Relaxed structures from a DFT study of a Ge vacancy near the interface of SiO2 on Si0.5Ge0.5(001) strained to Si

They can include metastable forms and reference structures, such as a clean host or a free molecule. Learned potentials proposed many of the starting structures, and made any amorphous part.

A periodic cell (Ge43H6O69Si89, charge -4), relaxed in r2SCAN:
207
Lattice="10.8886 0 0 0 10.8886 0 0.5626 0.159 30.5215" pbc="T T T"
O 2.882 8.15 0.139
O 8.397 2.663 0.289
Si 4.429 4.144 0.696
Si 1.719 7.077 0.66
Si 3.955 9.302 0.68
Si 1.356 1.272 0.785
Si 7.304 1.541 0.833
Si 7.562 7.34 0.834
Si 9.185 9.096 0.823
Si 9.461 3.779 0.914
Si 2.822 5.366 1.917
Ge 0.167 8.225 2.042
Ge 5.635 8.19 1.987
Ge 5.746 2.795 2.121
Si 8.392 5.512 2.099
Si 2.817 10.851 2.057
Si 8.291 10.813 2.182
Ge 0.137 2.662 2.253
Ge 4.23 1.359 3.405
Ge 4.144 6.804 3.382
Si 1.513 4.17 3.509
Si 7.051 4.174 3.534
Si 1.555 9.492 3.525
Si 6.876 9.534 3.533
Ge 9.626 1.285 3.613
Ge 9.852 6.741 3.586
Si 2.891 2.766 4.791
Si 8.344 8.181 4.815
Si 8.382 2.823 4.93
Ge 5.526 5.43 4.855
Si 2.608 7.902 4.941
Ge 5.491 10.835 4.939
Ge 0.142 10.779 4.951
Ge 0.667 5.788 5.224
Ge 1.546 1.376 6.234
Ge 6.974 1.404 6.234
Si 9.805 4.201 6.187
Ge 6.975 6.818 6.234
Si 4.031 9.391 6.174
Si 4.122 4.114 6.274
Si 9.658 9.421 6.333
Si 2.612 5.559 7.404
Ge 0.399 7.97 7.391
Ge 0.152 2.774 7.647
Ge 5.575 2.79 7.637
Si 8.352 5.406 7.601
Ge 5.516 8.184 7.621
Si 2.819 10.805 7.622
Si 8.287 10.844 7.625
Ge 9.723 6.846 8.933
Ge 4.166 1.35 8.98
Ge 9.638 1.344 9.035
Si 1.598 4.116 8.979
Si 6.994 4.112 9.029
Ge 4.084 6.723 8.955
Si 1.433 9.466 8.981
Si 6.925 9.524 9.019
Si 8.316 8.16 10.341
Si 2.874 2.754 10.408
Si 8.306 2.756 10.436
Ge 5.575 5.431 10.419
Ge 11.026 5.382 10.379
Si 2.835 8.199 10.383
Ge 5.539 10.881 10.419
Ge 11.028 10.827 10.45
Ge 1.557 1.358 11.825
Ge 6.909 1.399 11.841
Si 4.218 4.072 11.832
Si 9.665 4.082 11.84
Ge 1.526 6.773 11.796
Ge 7.006 6.812 11.816
Si 9.581 9.484 11.786
Si 4.144 9.555 11.808
Ge 11.07 2.743 13.232
Si 2.9 5.413 13.219
Si 8.334 5.422 13.244
Ge 10.953 8.118 13.177
Ge 5.584 8.25 13.157
Si 8.214 10.806 13.154
Ge 5.55 2.794 13.345
Si 2.858 10.875 13.291
Ge 9.611 1.251 14.479
Si 1.453 9.442 14.535
Si 1.587 4.087 14.634
Ge 4.259 6.861 14.591
Si 7.02 4.147 14.704
Ge 9.634 6.78 14.734
Si 6.899 9.542 14.65
Ge 4.158 1.394 14.803
Si 10.926 10.709 15.841
Si 8.368 2.657 15.94
Si 2.797 8.174 15.955
Ge 11.13 5.396 16.083
Ge 5.811 5.706 16.085
Si 8.26 8.241 16.057
Si 3.018 3.006 16.192
Ge 5.611 10.892 16.17
O 1.07 0.845 16.614
Si 10.073 3.61 17.221
Si 4.23 4.611 17.331
Si 9.424 9.753 17.343
Si 7.319 1.166 17.403
Si 1.836 6.578 17.378
Si 3.977 9.598 17.358
Si 0.799 2.011 17.696
O 2.293 2.657 17.699
Ge 6.939 7.179 17.752
O 3.08 5.646 17.93
O 8.417 10.936 17.935
H 3.084 10.527 18.111
O 5.014 3.978 18.632
H 9.659 3.974 18.593
O 6.822 2.009 18.732
O 1.123 7.204 18.721
O 9.993 8.966 18.694
Si 5.347 8.542 18.876
O 0.354 1.259 19.073
Si 6.327 3.41 19.364
O 7.549 4.483 19.449
Si 10.642 7.671 19.42
O 9.603 6.414 19.485
Si 8.009 6.046 19.637
O 5.949 9.834 19.75
O 4.779 7.528 20.068
Si 10.935 1.253 20.64
O 5.853 3.114 20.879
O 11.055 8.137 20.927
O 9.344 1.189 21.011
O 7.759 6.34 21.249
Si 5.654 10.405 21.23
O 4.66 0.789 21.305
O 0.671 2.603 21.252
O 0.707 10.784 21.256
O 3.27 2.966 21.549
Si 4.738 2.348 21.741
Si 4.592 7.674 21.665
O 1.612 4.973 21.939
Si 10.942 9.435 21.875
O 7.048 10.903 21.862
O 3.067 7.274 22.037
Si 8.607 0.255 22.122
Si 1.801 3.353 22.112
O 4.951 9.206 22.083
O 9.361 9.711 22.136
O 5.547 6.685 22.512
Si 7.051 6.121 22.688
Si 2.352 6.081 22.858
O 7.021 4.558 23.148
O 5.243 2.531 23.275
O 0.799 9.164 23.276
O 8.76 0.954 23.562
O 1.56 2.85 23.627
O 3.488 5.249 23.654
O 7.754 6.965 23.882
O 1.347 6.701 23.953
Si 6.236 3.505 24.112
H 2.006 3.273 24.37
Si 0.689 8.085 24.471
O 10.042 7.787 24.788
Si 8.131 1.21 25.024
O 7.24 2.562 24.952
O 5.369 4.365 25.171
Si 3.95 5.125 25.194
Si 8.613 7.226 25.235
O 7.229 10.806 25.453
O 4.088 6.591 25.836
O 1.419 8.651 25.77
O 2.779 4.219 25.857
O 9.379 1.461 26.011
O 8.779 5.821 26.027
O 7.967 8.367 26.191
O 5.458 8.85 26.245
H 2.864 10.608 26.421
Si 6.908 9.568 26.473
O 0.815 2.684 26.693
Si 4.577 7.67 26.956
Si 2.163 9.445 26.978
Si 10.204 2.238 27.171
Si 2.086 3.565 27.18
O 9.399 3.617 27.474
Si 9.029 5.201 27.519
O 3.265 8.39 27.57
O 3.194 2.62 27.86
O 5.342 4.165 27.922
O 5.454 6.837 28.029
O 1.073 9.944 28.049
O 6.96 10.186 27.96
O 1.669 4.772 28.141
O 5.443 1.451 28.25
O 10.258 6.038 28.178
O 7.647 5.371 28.32
O 10.364 1.175 28.37
Si 4.646 2.826 28.56
Si 6.068 5.451 28.637
Si 6.194 0.24 29.06
Si 0.618 5.54 29.122
Si 11.051 10.777 29.124
O 9.945 9.784 29.745
O 1.438 6.733 29.814
O 5.115 10.211 29.831
H 7.852 7.255 29.912
O 7.278 0.942 30.005
O 4.526 3.125 30.128
O 10.884 4.465 30.125
O 5.803 5.377 30.22
O 1.065 0.397 30.332
H 2.496 2.375 30.344

A periodic cell (Ge43H6O69Si89, charge -3, net moment 1 μB), relaxed in r2SCAN:
207
Lattice="10.8886 0 0 0 10.8886 0 0.5626 0.159 30.5215" pbc="T T T"
O 2.885 8.154 0.142
O 8.387 2.667 0.283
Si 1.72 7.079 0.644
Si 4.429 4.144 0.682
Si 3.96 9.31 0.666
Si 1.353 1.269 0.764
Si 7.3 1.54 0.823
Si 7.568 7.335 0.837
Si 9.186 9.099 0.82
Si 9.457 3.776 0.904
Si 2.822 5.371 1.903
Ge 0.176 8.23 2.033
Ge 5.641 8.197 1.972
Si 2.828 10.867 2.039
Ge 5.744 2.798 2.11
Si 8.398 5.505 2.104
Ge 0.126 2.643 2.235
Si 8.295 10.817 2.175
Ge 4.239 1.365 3.403
Ge 4.154 6.81 3.358
Si 1.509 4.147 3.469
Si 7.047 4.168 3.53
Si 1.568 9.508 3.5
Si 6.893 9.529 3.526
Ge 9.627 1.277 3.615
Ge 9.865 6.741 3.573
Si 2.886 2.774 4.784
Ge 5.534 5.45 4.84
Si 8.363 8.174 4.821
Si 8.372 2.81 4.929
Si 2.631 7.925 4.901
Ge 0.164 10.782 4.943
Ge 5.502 10.835 4.927
Ge 0.631 5.719 5.168
Ge 1.551 1.384 6.234
Ge 6.965 1.395 6.234
Si 4.096 4.167 6.244
Si 9.789 4.187 6.186
Ge 6.981 6.822 6.234
Si 4.04 9.401 6.159
Si 9.71 9.399 6.322
Si 2.582 5.586 7.468
Ge 0.434 7.926 7.469
Ge 0.143 2.772 7.645
Ge 5.549 2.812 7.631
Si 8.35 5.407 7.601
Ge 5.522 8.198 7.611
Si 2.824 10.809 7.614
Si 8.309 10.833 7.631
Ge 4.162 1.357 8.976
Ge 9.632 1.353 9.04
Si 1.559 4.113 9.006
Si 6.984 4.116 9.024
Ge 4.094 6.762 8.97
Ge 9.706 6.831 8.963
Si 1.453 9.482 9.002
Si 6.927 9.529 9.02
Si 2.871 2.752 10.411
Si 8.294 2.762 10.442
Ge 5.564 5.433 10.414
Ge 11.009 5.382 10.413
Si 2.844 8.219 10.413
Si 8.303 8.162 10.354
Ge 11.018 10.836 10.449
Ge 5.541 10.894 10.416
Ge 1.551 1.359 11.828
Ge 6.907 1.402 11.847
Si 4.213 4.074 11.834
Ge 1.529 6.777 11.806
Ge 6.99 6.814 11.822
Si 9.58 9.485 11.79
Si 4.156 9.573 11.828
Si 9.653 4.075 11.859
Ge 11.062 2.734 13.241
Si 2.897 5.414 13.227
Ge 10.952 8.118 13.18
Ge 5.582 8.252 13.17
Si 8.211 10.807 13.159
Ge 5.549 2.796 13.346
Si 8.323 5.42 13.256
Si 2.853 10.888 13.301
Ge 9.603 1.249 14.487
Si 1.447 9.443 14.538
Si 1.582 4.082 14.636
Ge 4.257 6.859 14.597
Si 7.011 4.146 14.716
Ge 9.631 6.781 14.732
Si 6.9 9.542 14.656
Ge 4.16 1.399 14.806
Si 10.925 10.715 15.848
Si 8.362 2.657 15.949
Si 2.793 8.169 15.957
Ge 11.12 5.393 16.079
Ge 5.804 5.708 16.096
Si 8.257 8.236 16.063
Si 3.014 3.001 16.199
Ge 5.607 10.891 16.171
O 1.071 0.857 16.603
Si 10.069 3.609 17.227
Si 4.226 4.605 17.339
Si 9.426 9.749 17.35
Si 7.312 1.165 17.409
Si 1.827 6.577 17.379
Si 3.973 9.595 17.358
Si 0.796 2.01 17.701
O 2.29 2.657 17.703
Ge 6.936 7.179 17.76
O 3.067 5.635 17.919
O 8.41 10.93 17.924
H 3.069 10.533 18.087
O 5.01 3.973 18.634
H 9.654 3.981 18.595
O 6.815 2.005 18.734
O 1.116 7.204 18.717
O 9.991 8.964 18.695
Si 5.342 8.544 18.881
O 11.23 1.244 19.064
Si 6.323 3.406 19.372
O 7.546 4.48 19.437
Si 10.639 7.668 19.427
O 9.599 6.412 19.477
Si 8.008 6.04 19.642
O 5.946 9.835 19.744
O 4.773 7.526 20.063
Si 10.936 1.246 20.637
O 5.855 3.115 20.884
O 11.052 8.134 20.93
O 9.345 1.183 21.008
O 0.678 2.601 21.228
O 7.758 6.333 21.247
Si 5.655 10.404 21.23
O 0.711 10.778 21.25
O 4.665 0.788 21.301
O 3.272 2.964 21.544
Si 4.738 2.345 21.746
Si 4.588 7.67 21.664
O 1.613 4.968 21.931
Si 10.945 9.433 21.879
O 7.052 10.896 21.857
O 3.064 7.27 22.032
Si 8.609 0.253 22.124
Si 1.801 3.348 22.103
O 4.951 9.203 22.076
O 9.365 9.71 22.142
O 5.546 6.68 22.504
Si 7.048 6.116 22.689
Si 2.351 6.075 22.854
O 7.018 4.554 23.149
O 5.243 2.526 23.278
O 0.805 9.16 23.277
O 8.759 0.959 23.561
O 1.552 2.84 23.614
O 3.489 5.245 23.65
O 1.346 6.693 23.949
O 7.752 6.963 23.88
Si 6.236 3.501 24.115
H 1.992 3.261 24.361
Si 0.69 8.077 24.469
O 10.043 7.781 24.782
Si 8.13 1.208 25.024
O 7.241 2.562 24.958
O 5.367 4.362 25.173
Si 3.947 5.122 25.19
Si 8.614 7.221 25.23
O 7.229 10.803 25.447
O 4.084 6.586 25.839
O 1.419 8.636 25.773
O 2.775 4.216 25.853
O 9.377 1.452 26.017
O 8.778 5.815 26.024
O 7.97 8.362 26.189
O 5.461 8.845 26.239
H 2.859 10.605 26.41
Si 6.91 9.563 26.464
O 0.814 2.678 26.694
Si 4.578 7.668 26.951
Si 2.166 9.439 26.97
Si 10.203 2.232 27.171
Si 2.086 3.56 27.174
O 9.4 3.612 27.479
Si 9.029 5.196 27.513
O 3.27 8.393 27.571
O 3.195 2.615 27.856
O 5.343 4.166 27.922
O 5.455 6.84 28.03
O 1.077 9.938 28.046
O 6.963 10.182 27.954
O 1.671 4.764 28.144
O 5.451 1.456 28.249
O 10.258 6.034 28.175
O 7.651 5.371 28.322
O 10.367 1.173 28.378
Si 4.646 2.827 28.552
Si 6.07 5.452 28.629
Si 6.198 0.238 29.047
Si 0.619 5.538 29.113
Si 11.055 10.769 29.116
O 9.952 9.771 29.746
O 1.438 6.734 29.808
O 5.116 10.212 29.821
H 7.883 7.225 29.918
O 7.279 0.928 30.008
O 4.518 3.124 30.125
O 10.888 4.474 30.133
O 5.807 5.378 30.217
O 1.064 0.376 30.337
H 2.473 2.379 30.318

A periodic cell (Ge43H6O69Si89, charge -1, net moment 1 μB), relaxed in r2SCAN:
207
Lattice="10.8886 0 0 0 10.8886 0 0.5626 0.159 30.5215" pbc="T T T"
O 2.879 8.166 0.141
O 8.379 2.667 0.27
Si 4.429 4.127 0.642
Si 1.71 7.084 0.597
Si 3.949 9.327 0.644
Si 1.329 1.262 0.749
Si 7.291 1.539 0.798
Si 7.526 7.34 0.805
Si 9.149 9.109 0.772
Si 9.444 3.781 0.875
Si 2.821 5.368 1.847
Ge 0.142 8.235 1.962
Ge 5.63 8.225 1.962
Si 2.821 10.878 2.029
Ge 5.734 2.792 2.092
Si 8.349 5.498 2.06
Ge 0.108 2.649 2.219
Si 8.288 10.823 2.158
Ge 4.174 6.77 3.3
Ge 4.226 1.384 3.4
Si 1.526 4.142 3.41
Si 1.507 9.521 3.434
Si 7.029 4.161 3.516
Ge 9.811 6.761 3.481
Si 6.893 9.541 3.517
Ge 9.622 1.274 3.605
Si 2.871 2.797 4.791
Ge 5.532 5.456 4.839
Si 2.649 7.945 4.767
Si 8.36 8.168 4.807
Si 8.385 2.828 4.915
Ge 0.169 10.784 4.938
Ge 5.491 10.837 4.911
Ge 0.583 5.744 4.989
Ge 1.554 1.386 6.232
Ge 6.965 1.393 6.233
Si 4.049 4.231 6.243
Si 9.823 4.225 6.191
Ge 6.985 6.824 6.228
Si 4.034 9.383 6.169
Si 9.765 9.344 6.295
Ge 0.16 2.783 7.644
Ge 5.521 2.829 7.641
Si 8.349 5.413 7.6
Si 2.589 5.649 7.637
Ge 0.443 7.867 7.614
Ge 5.54 8.201 7.614
Si 2.828 10.811 7.611
Si 8.346 10.81 7.641
Ge 4.164 1.351 8.984
Ge 9.641 1.362 9.037
Si 6.991 4.106 9.022
Ge 4.151 6.809 9.045
Ge 9.68 6.78 9.029
Si 1.507 9.482 9.04
Si 6.939 9.534 9.026
Si 1.533 4.105 9.062
Si 2.885 2.742 10.434
Ge 5.592 5.416 10.441
Si 8.298 8.172 10.383
Ge 11.016 10.836 10.45
Ge 5.554 10.9 10.428
Si 8.296 2.755 10.456
Ge 11.001 5.365 10.483
Si 2.873 8.235 10.482
Ge 1.557 1.348 11.839
Ge 1.538 6.778 11.838
Ge 6.999 6.812 11.85
Si 9.588 9.488 11.807
Ge 6.913 1.403 11.864
Si 4.224 4.067 11.852
Si 9.643 4.051 11.9
Si 4.186 9.59 11.87
Si 2.91 5.411 13.246
Ge 10.957 8.12 13.201
Ge 5.597 8.249 13.2
Si 8.217 10.808 13.173
Ge 11.065 2.713 13.264
Si 8.326 5.414 13.287
Si 2.864 10.897 13.326
Ge 5.56 2.793 13.368
Ge 9.602 1.242 14.51
Si 1.592 4.072 14.646
Ge 4.269 6.851 14.616
Si 1.455 9.445 14.554
Si 7.012 4.147 14.745
Si 6.917 9.54 14.677
Ge 4.17 1.4 14.827
Ge 9.638 6.782 14.751
Si 10.934 10.716 15.868
Si 8.371 2.658 15.967
Si 2.802 8.166 15.963
Ge 11.129 5.387 16.083
Ge 5.811 5.713 16.122
Si 8.271 8.237 16.085
Si 3.022 3.001 16.219
Ge 5.615 10.887 16.183
O 1.081 0.881 16.584
Si 10.078 3.611 17.241
Si 7.316 1.165 17.425
Si 4.231 4.605 17.361
Si 1.83 6.579 17.388
Si 3.978 9.594 17.363
Si 9.439 9.752 17.377
Si 0.804 2.007 17.715
O 2.298 2.657 17.713
Ge 6.947 7.182 17.776
O 3.067 5.636 17.919
O 8.413 10.93 17.926
H 3.063 10.541 18.063
O 5.016 3.974 18.646
H 9.659 4.001 18.6
O 6.813 2.007 18.736
O 1.115 7.212 18.712
O 9.996 8.965 18.713
Si 5.344 8.549 18.894
O 11.226 1.218 19.052
Si 6.329 3.407 19.389
O 7.554 4.478 19.429
Si 10.646 7.669 19.448
O 9.607 6.412 19.478
Si 8.021 6.032 19.654
O 5.942 9.846 19.737
O 4.774 7.524 20.058
Si 10.944 1.239 20.636
O 5.866 3.116 20.896
O 11.066 8.132 20.943
O 9.355 1.181 21.006
O 0.693 2.604 21.191
O 7.758 6.332 21.247
Si 5.658 10.408 21.233
O 0.724 10.776 21.249
O 4.67 0.793 21.301
O 3.28 2.975 21.536
Si 4.585 7.67 21.664
Si 4.74 2.348 21.754
O 7.061 10.89 21.847
O 1.61 4.972 21.922
Si 10.959 9.436 21.892
O 3.061 7.272 22.024
Si 8.616 0.252 22.123
Si 1.803 3.352 22.086
O 4.954 9.201 22.069
O 9.378 9.712 22.146
O 5.543 6.675 22.496
Si 7.043 6.114 22.69
Si 2.349 6.076 22.847
O 7.021 4.553 23.149
O 5.241 2.528 23.286
O 0.817 9.166 23.29
O 8.754 0.962 23.559
O 1.541 2.831 23.59
O 3.489 5.245 23.64
O 7.744 6.969 23.875
O 1.355 6.695 23.953
Si 6.237 3.504 24.118
H 1.986 3.244 24.337
Si 0.692 8.074 24.473
O 10.043 7.774 24.775
Si 8.122 1.207 25.018
O 7.238 2.564 24.967
O 5.372 4.372 25.174
Si 3.947 5.122 25.177
Si 8.613 7.221 25.219
O 7.221 10.801 25.445
O 2.781 4.207 25.842
O 4.07 6.582 25.842
O 1.399 8.628 25.795
O 9.365 1.439 26.022
O 8.771 5.812 26.014
O 7.972 8.356 26.189
O 5.459 8.839 26.233
Si 6.909 9.555 26.448
H 2.849 10.607 26.4
O 0.81 2.669 26.672
Si 4.571 7.666 26.941
Si 2.166 9.44 26.967
Si 2.081 3.549 27.147
Si 10.2 2.232 27.154
O 9.406 3.613 27.482
Si 9.02 5.192 27.494
O 3.274 8.4 27.577
O 3.18 2.605 27.853
O 5.332 4.161 27.918
O 6.96 10.167 27.949
O 5.444 6.838 28.032
O 1.661 4.748 28.13
O 1.1 9.946 28.074
O 5.45 1.452 28.234
O 10.241 6.034 28.177
O 7.647 5.365 28.319
O 10.377 1.189 28.381
Si 4.635 2.817 28.527
Si 6.066 5.449 28.607
Si 6.197 0.234 29.019
Si 0.615 5.533 29.081
Si 11.045 10.775 29.102
O 9.923 9.776 29.715
O 1.44 6.734 29.775
O 5.113 10.225 29.82
H 7.813 7.235 29.894
O 7.271 0.918 30.002
O 4.508 3.103 30.113
O 10.903 4.491 30.144
O 5.81 5.365 30.206
H 2.468 2.344 30.29
O 1.002 0.362 30.383

A periodic cell (Ge43H6O69Si89, charge -1, net moment 1 μB), relaxed in r2SCAN:
207
Lattice="10.8886 0 0 0 10.8886 0 0.5626 0.159 30.5215" pbc="T T T"
O 2.911 8.167 0.138
O 8.4 2.68 0.306
Si 4.494 4.134 0.625
Si 1.75 7.082 0.618
Si 4.009 9.3 0.633
Si 1.395 1.253 0.716
Si 7.338 1.518 0.809
Si 9.472 3.777 0.936
Si 9.284 9.05 0.915
Si 7.715 7.249 1.004
Si 2.869 5.367 1.831
Ge 5.704 8.167 1.937
Si 2.871 10.872 2.004
Ge 5.775 2.793 2.08
Ge 0.154 2.602 2.201
Ge 0.229 8.073 2.164
Si 8.351 10.809 2.176
Si 8.535 5.439 2.327
Si 1.54 4.142 3.337
Ge 4.221 6.769 3.3
Ge 4.239 1.401 3.365
Si 1.551 9.569 3.445
Si 6.961 9.482 3.496
Ge 9.632 1.301 3.618
Si 7.037 4.128 3.562
Ge 10.123 6.465 3.965
Si 2.853 2.808 4.783
Ge 5.55 5.45 4.845
Si 2.89 8.177 4.751
Si 8.412 8.101 4.873
Ge 0.158 10.803 4.936
Ge 5.56 10.861 4.875
Si 8.332 2.779 4.951
Ge 1.31 6.761 5.883
Si 9.688 4.316 6.039
Ge 1.51 1.432 6.216
Si 4.148 4.12 6.223
Si 4.136 9.521 6.216
Ge 6.935 1.395 6.257
Ge 6.946 6.842 6.258
Si 9.598 9.519 6.306
Ge 10.962 2.881 7.531
Si 2.694 5.463 7.483
Ge 5.537 2.797 7.641
Si 8.272 5.378 7.586
Ge 0.152 8.145 7.579
Ge 5.535 8.236 7.641
Si 2.801 10.884 7.605
Si 8.253 10.891 7.661
Ge 4.141 1.378 8.998
Ge 9.607 1.435 8.998
Si 1.488 4.111 8.987
Si 6.934 4.119 9.041
Ge 4.08 6.818 8.963
Ge 9.607 6.78 8.978
Si 1.468 9.539 9.004
Si 6.916 9.56 9.057
Si 2.83 2.775 10.399
Si 8.259 2.781 10.448
Ge 5.506 5.441 10.406
Ge 10.986 5.404 10.413
Si 2.805 8.23 10.417
Si 8.272 8.174 10.372
Ge 5.513 10.913 10.435
Ge 10.973 10.882 10.411
Ge 1.512 1.376 11.81
Si 4.163 4.092 11.833
Ge 1.492 6.798 11.811
Ge 6.94 6.824 11.816
Si 9.557 9.512 11.778
Si 4.125 9.585 11.828
Ge 6.879 1.422 11.855
Si 9.62 4.091 11.853
Ge 11.023 2.744 13.231
Si 2.86 5.433 13.227
Si 8.284 5.433 13.246
Ge 10.919 8.144 13.176
Ge 5.545 8.261 13.17
Si 8.18 10.819 13.153
Ge 5.513 2.813 13.341
Si 2.817 10.908 13.287
Ge 9.567 1.262 14.482
Si 1.418 9.462 14.532
Si 1.546 4.09 14.623
Ge 4.228 6.866 14.597
Si 6.87 9.551 14.649
Si 6.977 4.161 14.712
Ge 9.592 6.799 14.717
Ge 4.127 1.407 14.795
Si 10.894 10.731 15.843
Si 8.328 2.67 15.942
Si 2.767 8.185 15.945
Ge 11.079 5.401 16.057
Ge 5.775 5.719 16.095
Si 8.222 8.245 16.058
Si 2.979 3.01 16.188
Ge 5.571 10.897 16.159
O 1.04 0.885 16.574
Si 10.036 3.622 17.218
Si 4.193 4.61 17.331
Si 9.395 9.759 17.347
Si 7.273 1.175 17.399
Si 1.79 6.589 17.357
Si 3.947 9.601 17.358
Si 0.764 2.019 17.696
O 2.256 2.673 17.685
Ge 6.913 7.179 17.756
O 3.028 5.644 17.884
O 8.373 10.94 17.898
H 3.034 10.547 18.06
O 4.972 3.98 18.621
H 9.616 4.007 18.577
O 6.765 2.009 18.713
O 1.077 7.216 18.683
O 9.955 8.967 18.681
Si 5.319 8.544 18.884
O 11.194 1.24 19.041
Si 6.281 3.408 19.368
O 7.51 4.476 19.407
Si 10.607 7.672 19.418
O 9.569 6.414 19.452
Si 7.986 6.026 19.64
O 5.937 9.829 19.732
O 4.757 7.514 20.05
Si 10.917 1.237 20.626
O 5.816 3.119 20.876
O 11.03 8.13 20.912
O 9.328 1.172 20.996
O 0.665 2.592 21.203
O 7.742 6.303 21.241
Si 5.649 10.392 21.227
O 0.7 10.768 21.222
O 4.657 0.774 21.28
O 3.25 2.932 21.575
Si 4.577 7.654 21.658
Si 4.722 2.324 21.75
O 1.604 4.954 21.908
Si 10.938 9.428 21.869
O 7.045 10.881 21.853
O 3.054 7.252 22.021
Si 8.601 0.246 22.123
Si 1.773 3.336 22.101
O 4.945 9.185 22.063
O 9.362 9.706 22.145
O 5.535 6.66 22.492
Si 7.032 6.088 22.688
Si 2.337 6.056 22.839
O 6.996 4.531 23.157
O 5.253 2.48 23.274
O 0.813 9.15 23.257
O 8.755 0.961 23.555
O 1.483 2.848 23.612
O 3.464 5.222 23.649
O 1.328 6.674 23.93
O 7.747 6.936 23.871
Si 6.223 3.468 24.12
H 1.927 3.266 24.358
Si 0.688 8.064 24.445
O 10.038 7.785 24.763
Si 8.138 1.198 25.024
O 7.235 2.543 24.976
O 5.329 4.31 25.174
Si 3.929 5.104 25.184
Si 8.624 7.193 25.209
O 7.257 10.779 25.451
O 4.109 6.57 25.824
O 1.427 8.61 25.752
O 2.74 4.243 25.885
O 9.387 1.442 26.02
O 8.817 5.778 25.992
O 7.97 8.312 26.19
O 5.469 8.847 26.244
H 2.853 10.589 26.415
Si 6.934 9.534 26.451
O 0.833 2.632 26.762
Si 4.59 7.656 26.932
Si 2.169 9.406 26.95
Si 10.206 2.192 27.194
Si 2.105 3.534 27.201
O 9.42 3.585 27.514
Si 9.072 5.177 27.483
O 3.277 8.367 27.562
O 3.256 2.598 27.831
O 5.417 4.154 27.906
O 5.473 6.835 28.022
O 1.072 9.88 28.038
O 7.011 10.145 27.954
O 10.319 6.013 28.124
O 5.519 1.447 28.234
O 1.709 4.688 28.248
O 7.707 5.409 28.309
O 10.337 1.101 28.395
Si 4.706 2.817 28.513
Si 6.123 5.458 28.593
Si 6.254 0.223 29.019
Si 0.638 5.542 29.114
Si 11.075 10.713 29.112
O 1.451 6.759 29.801
O 10.05 9.683 29.84
O 5.162 10.218 29.817
O 7.329 0.903 30.004
O 4.564 3.115 30.094
H 8.174 6.944 30.119
O 10.848 4.575 30.194
O 5.87 5.377 30.192
O 1.122 0.364 30.296
H 2.513 2.407 30.317
